amorphous InGaZnO₄ with a low mass density of 5.24 g cm⁻³, In atom (neighbours O at 2.12, 2.12, 2.15, 2.16 and 2.23 Å; nearest metal Zn at 3.19 Å; 3.91 Å from the defect) at an O vacancy with one H 3.8 Å away (charge 0; as H on metal; the missing O was bonded to 1 In and 2 Zn; the metals nearest to the vacant site are Zn at 1.8 Å, In at 1.9 Å, Zn at 2.1 Å, Zn at 2.5 Å and Zn at 3.2 Å) by HSE06 on r2SCAN geometries (remark: not checked against measurements; a learned potential made the glass; this method's Ga and In couplings were 30 to 70% too small in two measured radicals; the isotropic part lacks core polarization; this form is never the stable one in HSE06) -> Fermi contact term for ¹¹⁵In 62.4 MHz, ¹¹⁵In HFCC (smallest-magnitude principal component) 60.4 MHz, intermediate-magnitude principal value of the ¹¹⁵In hyperfine tensor 60.6 MHz, A_max(¹¹⁵In) (hyperfine principal value of largest magnitude) 66.1 MHz
indium gallium oxide (amorphous, 1 In per 1 Ga), In atom (neighbours O at 2.09, 2.11, 2.11 and 2.14 Å; H at 1.99 Å; nearest metal In at 3.14 Å; 1.99 Å from the defect) at an O vacancy holding one H (charge 0; as H on metal; the missing O was bonded to 1 In and 2 Ga; nearest metals In at 2.1 Å, Ga at 2.1 Å, Ga at 2.2 Å, Ga at 3.1 Å and In at 3.4 Å) by DFT (r2SCAN) (remark: not checked against measurements; a learned potential made the glass; this method's Ga and In couplings were 30 to 70% too small in two measured radicals; the isotropic part lacks core polarization; this form is never the stable one in HSE06) -> Fermi contact term for ¹¹⁵In 102 MHz, ¹¹⁵In HFCC (smallest-magnitude principal component) 95.0 MHz, intermediate-magnitude principal value of the ¹¹⁵In hyperfine tensor 96.0 MHz, A_max(¹¹⁵In) (hyperfine principal value of largest magnitude) 115 MHz
amorphous In-Zn oxide (In:Zn = 1:2), In atom (neighbours O at 2.07, 2.08, 2.10 and 2.13 Å; nearest metal Zn at 3.12 Å; 2.37 Å from the defect) at an O vacancy with one H 2.4 Å away (charge 0; as H on metal; the missing O was bonded to 2 In and 1 Zn; the metals nearest to the vacant site are In at 1.8 Å, Zn at 1.8 Å, In at 2.4 Å, In at 3.1 Å and Zn at 3.7 Å) by DFT (r2SCAN) (remark: not checked against measurements; a learned potential made the glass; this method's Ga and In couplings were 30 to 70% too small in two measured radicals; the isotropic part lacks core polarization; this form is never the stable one in HSE06) -> Fermi contact term for ¹¹⁵In 62.2 MHz, ¹¹⁵In HFCC (smallest-magnitude principal component) 59.0 MHz, intermediate-magnitude principal value of the ¹¹⁵In hyperfine tensor 60.0 MHz, A_max(¹¹⁵In) (hyperfine principal value of largest magnitude) 67.7 MHz
non-crystalline In–Ga–Zn oxide with [In]:[Ga]:[Zn] = 2:1:1, In atom (neighbours O at 2.02, 2.07, 2.08 and 2.27 Å; H at 2.44 Å; nearest metal Zn at 2.97 Å; 2.26 Å from the defect) at an O vacancy with one H 2.0 Å away (charge 0; as H on metal; the missing O was bonded to 1 In, 1 Ga and 1 Zn; the metals nearest to the vacant site are Ga at 1.7 Å, In at 2.3 Å, Zn at 2.6 Å, Zn at 2.9 Å and Ga at 3.4 Å) by DFT (r2SCAN) (remark: not checked against measurements; a learned potential made the glass; this method's Ga and In couplings were 30 to 70% too small in two measured radicals; the isotropic part lacks core polarization; this form is never the stable one in HSE06) -> Fermi contact term for ¹¹⁵In 97.0 MHz, ¹¹⁵In HFCC (smallest-magnitude principal component) 75.0 MHz, intermediate-magnitude principal value of the ¹¹⁵In hyperfine tensor 77.0 MHz, A_max(¹¹⁵In) (hyperfine principal value of largest magnitude) 137 MHz
non-crystalline In–Ga–Zn oxide with [In]:[Ga]:[Zn] = 1:3:6, In atom (neighbours O at 2.06, 2.11, 2.16, 2.17 and 2.33 Å; nearest metal Ga at 3.11 Å; 4.69 Å from the defect) at an O vacancy holding one H (charge 0; as H on metal; the missing O was bonded to 2 Ga and 2 Zn; nearest metals Zn at 2.0 Å, Zn at 2.1 Å, Ga at 2.1 Å, Ga at 2.3 Å and Zn at 3.1 Å) by HSE06 on r2SCAN geometries (remark: not checked against measurements; a learned potential made the glass; this method's Ga and In couplings were 30 to 70% too small in two measured radicals; the isotropic part lacks core polarization; this form is never the stable one in HSE06) -> Fermi contact term for ¹¹⁵In 101 MHz, ¹¹⁵In HFCC (smallest-magnitude principal component) 97.0 MHz, intermediate-magnitude principal value of the ¹¹⁵In hyperfine tensor 97.0 MHz, A_max(¹¹⁵In) (hyperfine principal value of largest magnitude) 109 MHz